## XeF2 adsorbed on amorphous Al2O3 with 7.2 F per nm², coverage 0.90 per nm², reacted: split into Xe (unbound) and 2 × F (on Al), 2 Xe-F bonds opened
ωB97M-V//r2SCAN+rVV10 results
remark: not checked against measurements; one small patch, and a learned potential made the glass; the surface is metastable, as it has a lower form; other products may be lower
adsorption energy of the reacted state relative to the gas-phase molecule (negative if exothermic): -3.23 eV

## decomposition of surface-bound Al(CH3CH(CH2)CH3)(Me-amd) to adsorbed Al(CH3CH(CH2)CH3) and adsorbed N,N'-dimethylacetamidinate on the Al/Co-terminated (110) face of CoAl, Me-amd: N,N'-dimethylacetamidinate
harmonic transition-state theory on rev-vdW-DF2 results
remark: this method missed its lab check on barriers
log10 k_fwd (s⁻¹) at 200 °C: 9.5
log10 k_fwd (s⁻¹) at 300 °C: 9.9
log10 k_fwd (s⁻¹) at 400 °C: 10.1
base-10 logarithm of the per-site reverse rate constant in s⁻¹ at 300 °C and unit coverages: 9.0

## amorphous In-Ga mixed oxide with a molar In-to-Ga ratio of 1:1, In atom (with a share of the trapped electrons; neighbours O at 2.14, 2.20, 2.31, 2.52 and 2.54 Å; nearest metal In at 3.04 Å; 2.67 Å from the defect) at interstitial H (charge -1; as a hydroxyl; nearest metals In at 2.4 Å, Ga at 2.5 Å, In at 2.5 Å, In at 2.7 Å and Ga at 3.0 Å)
r2SCAN ΔSCF results
remark: not checked against measurements; a learned potential made the glass; metals trap two of the electrons, and in HSE06 such forms are almost never as stable as charge +1; includes a lasting rearrangement of the glass; without the cell's charged background, about 0.2 eV higher per unit of positive charge
core-electron binding energy shift ΔCEBE of In 3d from the In mean in the defect-free film: -0.41 eV

## dissociative electron attachment to gas-phase ZrFCl yielding F⁻ and ZrCl
r2SCAN-D4//ωB97X-D3(BJ) results
remark: not checked against measurements; a ground state's spin is unsure
0 K thermochemical threshold energy: 3.47 eV

## wurtzite cadmium selenide, Si_{Se} defect
r2SCAN+rVV10 with HSE06 band edges results
remark: a further charge may be stable; a charge may not be stable
maximum stable charge state: 4 e

## 6-atom Ti nucleus on Ti(0001) (homoepitaxy), lowest-energy structure found, unreacted with the surface
RPBE results
remark: the same calculation in r2SCAN+rVV10 missed its lab check; the slab's magnetism may be an artefact
average adatom–adatom binding energy per atom of the cluster, isolated-adatom reference (positive = attractive): 0.38 eV
reaction energy for cluster(N) → cluster(N−1) + isolated adatom, all adsorbed: 0.64 eV
formation energy per atom relative to the bulk metal: 0.33 eV
E_b = (E_slab + n E_atom − E_cluster/slab)/n: 4.49 eV
reaction energy for dissociation into adsorbed fragments of 4 and 2 atoms: 0.82 eV
reaction energy for dissociation into adsorbed fragments of 3 and 3 atoms: 0.31 eV

## single Ru adatom on the Ta(110) surface alloy with 25 at.% Zn in the outermost layer
r2SCAN+rVV10 results
remark: not checked against measurements; the added element's arrangement is assumed
E_d (hopping, easiest direction): 1.204 eV
exchange-mechanism migration barrier of the adatom at the surface: 0.974 eV

## gas-phase adduct of Pt(CH3)2(CO) with HCl preceding oxidative addition to form PtH(CH3)2Cl(CO), spin multiplicity 1
PBE0-D3(BJ)//ωB97X-D3(BJ) results
remark: not checked against measurements
relative enthalpy ΔH at 298 K (isolated reactants taken as zero): -41.9 kJ/mol